We ran HSE06 hybrid DFT on SnSSe in Pmn21, #31 and found that its calculated smallest direct gap is 1.400 eV.

When SnSi3Ge4 in P-43m is calculated with GFN1-xTB (tight binding), the volume is 24.1 Å³/atom.